orthorhombic Hg$_{3}$ZnSeTe$_{3}$ in Pmm2, #25, +2.4% (001) biaxial strain / Stillinger-Weber (force field) / energy relative to the unstrained cell 6.277 meV/atom / mean in-plane stress, positive in tension 1.334 GPa
trigonal CsKNaSb in P$\bar{3}$m1, #164, -3% strain applied along the [11$\bar{2}$0] axis / r²SCAN / energy relative to the unstrained cell 3.051 meV/atom / uniaxial stress, positive in tension -0.791 GPa
monoclinic InGaS$_{2}$Se in Cm, #8, +0.75% (001) biaxial strain / r²SCAN+SOC / energy relative to the unstrained cell 0.565 meV/atom / mean in-plane stress, positive in tension 0.473 GPa
monoclinic Pb$_{2}$Sn$_{2}$HgS$_{5}$ in Cm, #8, ε$_{biax}$ = +1.5% in the (010) plane, all other strains zero / MACE-MPA-0 (machine-learned potential) / energy relative to the unstrained cell 3.084 meV/atom / mean in-plane stress, positive in tension 1.189 GPa
monoclinic GeSi$_{3}$ in P2/m, #10, -0.5% (010) biaxial strain / r²SCAN+rVV10 / energy relative to the unstrained cell 0.704 meV/atom / mean in-plane stress, positive in tension -1.099 GPa
zinc-blende magnesium selenide, +1.2% (001) biaxial strain / WC / energy relative to the unstrained cell 1.029 meV/atom / mean in-plane stress, positive in tension 0.500 GPa
AgAlO2 in P63/mmc, +1.12% shear strain between [11-20] and [0001] / r²SCAN / energy relative to the unstrained cell 0.096 meV/atom / shear stress 0.203 GPa
rhombohedral zirconium(IV) nitride (Zr$_{3}$N$_{4}$) in R$\bar{3}$m, #166, -0.8% (0001) biaxial strain / PET-OMAD-S (machine-learned potential) / energy relative to the unstrained cell 2.379 meV/atom / mean in-plane stress, positive in tension -3.998 GPa
MgHgZnCdTe4 in Cm, -3% biaxial strain in the (010) plane / r²SCAN / energy relative to the unstrained cell 11.89 meV/atom / mean in-plane stress, positive in tension -1.820 GPa
Zr2SnS2Se4 in P3m1, -1.2% uniaxial strain along [11-20] / r²SCAN+D3(BJ) / energy relative to the unstrained cell 1.309 meV/atom / uniaxial stress, positive in tension -1.434 GPa
orthorhombic Ba$_{2}$Mg$_{2}$SeS$_{3}$ in Pmm2, #25, +2% axial strain along [001] at fixed cross-section / r²SCAN / energy relative to the unstrained cell 2.940 meV/atom / uniaxial stress, positive in tension 1.731 GPa
orthorhombic ScAlN$_{2}$ in Pmc2$_{1}$, #26, +1.5% axial strain along [010] at fixed cross-section / PBEsol / energy relative to the unstrained cell 2.340 meV/atom / uniaxial stress, positive in tension 4.472 GPa
zinc-blende GaSb in F-43m, +0.8% biaxial strain in the (111) plane / PBEsol / energy relative to the unstrained cell 1.164 meV/atom / mean in-plane stress, positive in tension 0.857 GPa
cassiterite (stannic oxide), -2% strain applied along the [001] axis / rigid-ion Morse (force field) / energy relative to the unstrained cell 5.432 meV/atom / uniaxial stress, positive in tension -7.313 GPa
In2BP3 in I-4m2, -3.6% biaxial strain in the (001) plane, other dimensions held / AM05 / energy relative to the unstrained cell 31.52 meV/atom / mean in-plane stress, positive in tension -7.440 GPa
trigonal Sc$_{2}$InGaO$_{6}$ in P$\bar{3}$m1, #164, -3% strain applied along the [0001] axis / SG4 / energy relative to the unstrained cell 8.218 meV/atom / uniaxial stress, positive in tension -6.886 GPa
monoclinic Ca$_{4}$Si$_{2}$Se$_{7}$S in Pm, #6, +0.8% (100) biaxial strain / PET-OMAD-S+D3(BJ) (machine-learned potential) / energy relative to the unstrained cell 0.685 meV/atom / mean in-plane stress, positive in tension 0.586 GPa
α-tin, -2.4% (001) biaxial strain / GFN1-xTB (tight binding) / energy relative to the unstrained cell 7.216 meV/atom / mean in-plane stress, positive in tension -1.392 GPa
MgZn2O3 in I-4m2, +2% biaxial strain in the (001) plane, other dimensions held / rigid-ion Morse (force field) / energy relative to the unstrained cell 8.094 meV/atom / mean in-plane stress, positive in tension 5.236 GPa
tetragonal YScIn$_{2}$N$_{4}$ in I$\bar{4}$m2, #119, +1.5% (001) biaxial strain / MS0 / energy relative to the unstrained cell 3.997 meV/atom / mean in-plane stress, positive in tension 3.881 GPa
VPtGe in P21/m, +4.5% biaxial strain in the (100) plane, other dimensions held / PBEsol (remark: doubtful: two programs disagree under PBEsol) / energy relative to the unstrained cell 71.42 meV/atom
KNa2BiBr6 in R3, +1.6% biaxial strain in the (0001) plane, other dimensions held / r²SCAN / energy relative to the unstrained cell 1.967 meV/atom / mean in-plane stress, positive in tension 0.559 GPa
HgSc2Se2Te2 in C2, no. 5, -1.5% biaxial strain in the (001) plane / LDA / energy relative to the unstrained cell 1.686 meV/atom / mean in-plane stress, positive in tension -0.569 GPa
Cu2GeS2Se in Imm2, +1% biaxial strain in the (001) plane, other dimensions held / MACE-MPA-0 (machine-learned potential) / energy relative to the unstrained cell 1.638 meV/atom / mean in-plane stress, positive in tension 1.291 GPa
orthorhombic Ti$_{2}$GaGe$_{3}$ in Amm2, #38, ε$_{biax}$ = +2.4% in the (001) plane, all other strains zero / HSE06 / energy relative to the unstrained cell 18.14 meV/atom / mean in-plane stress, positive in tension 7.225 GPa
cubic SrCaAuSb in F$\bar{4}$3m, #216, -0.75% strain applied along the [100] axis / r²SCAN / energy relative to the unstrained cell 0.250 meV/atom / uniaxial stress, positive in tension -0.375 GPa
tetragonal tripotassium vanadate (K$_{3}$VO$_{4}$) in I$\bar{4}$2m, #121, +2% (001) biaxial strain / r²SCAN / energy relative to the unstrained cell 1.314 meV/atom / mean in-plane stress, positive in tension 0.490 GPa
monoclinic indium monoselenide (InSe) in C2/m, #12, -1.5% (100) biaxial strain / r²SCAN+D3(BJ) (remark: doubtful: it relaxed to a cell whose proportions differ from the given one's by over 8%) / energy relative to the unstrained cell 2.144 meV/atom / mean in-plane stress, positive in tension -0.875 GPa
γ-magnesium orthogermanate, +1% (001) biaxial strain / LDA / energy relative to the unstrained cell 1.836 meV/atom / mean in-plane stress, positive in tension 3.043 GPa
hexagonal zirconium monotelluride (ZrTe) in P$\bar{6}$m2, #187, +0.8% (10$\bar{1}$0) biaxial strain / PET-OMat-S (machine-learned potential) / energy relative to the unstrained cell 1.889 meV/atom / mean in-plane stress, positive in tension 1.578 GPa
rhombohedral KTlI$_{2}$ in R3m, #160, +1.5% strain applied along the [11$\bar{2}$0] axis / r²SCAN+SOC / energy relative to the unstrained cell 0.305 meV/atom / uniaxial stress, positive in tension 0.147 GPa
monoclinic SnTiO$_{3}$ in P2$_{1}$/m, #11, +1.2% (010) biaxial strain / rVV10 / energy relative to the unstrained cell 1.028 meV/atom / mean in-plane stress, positive in tension 0.893 GPa